Computed values

Q: What does r2SCAN+rVV10 give for a single Cl adatom on Cu(100) (remark: not checked against measurements)?
A: The adsorption energy from the free atom (negative if bound) is -3.781 eV.